DFT results

Compound, Space group, Case, Theory, Remark, Result
Si4Ge3Sn, Cm, -, WC, -, "near-Fermi-level density of states (DOS, window half-width ≈ 0.2 eV) 0.041 states/eV per atom"
Mg2Sc6NO, Fm-3m, -, hybrid DFT (HSE06), -, theoretical band gap E_g 0.00 eV
half-Heusler lithium zinc arsenide, -, "ε_[110] = -2%, uniaxial", WC, -, V/N 16.9 Å³ per atom
LaScCu₂O₂Te₂, No. 99, in the LuScCu₂O₂Te₂ lattice, SevenNet-l3i5 (machine-learned potential), without LO-TO splitting, ω_max(Γ) 461 cm-1
In₂AlN₃, No. 164, -, DD-r2SCANH, -, theoretical band gap E_g 2.41 eV
W₂TiSi₂C₅, No. 160, "ε_[0001] = +1%, uniaxial", r2SCAN+rVV10, -, "near-Fermi-level density of states (DOS, window half-width ≈ 0.2 eV) 0.330 states/eV per atom; elastic strain energy 1.262 meV per atom; uniaxial tensile stress (negative in compression) 3.565 GPa"
SrPdSb, No. 187, -, DFT (LDA), -, lowest optical phonon frequency at Γ (imaginary shown as negative) 84.15 cm-1
Be₃CdZn₃Se₇, No. 160, -, DFT (r2SCAN), -, lowest optical phonon frequency at Γ (imaginary shown as negative) 27.79 cm-1; directionally averaged lattice thermal conductivity κ_L at 300 K 8.406 W/(m K); κ_L perpendicular to c at 300 K 10.14 W/(m K); c-axis phonon thermal conductivity κ_ph at T = 300 K 4.934 W/(m K); direction-averaged lattice contribution to the thermal conductivity at 300 K with every element isotopically pure 8.856 W/(m K)
CuBS2, I-42d, -, r2SCAN+D3(BJ), -, V/N 13.9 Å³ per atom
LaLuV2O8, I-4m2, "+1% biaxial strain in the (001) plane, other dimensions held", r2SCAN+rVV10, -, elastic strain energy 2.393 meV per atom; direction-averaged in-plane stress σ_ip (positive for tension) 2.683 GPa
YTiNbIr₂, No. 119, -, DFT-PBEsol, -, bulk resistivity at room temperature 24.0 μΩ cm
HfTiW4, F-43m, -, WC, -, "near-Fermi-level density of states (DOS, window half-width ≈ 0.4 eV) 0.488 states/eV per atom"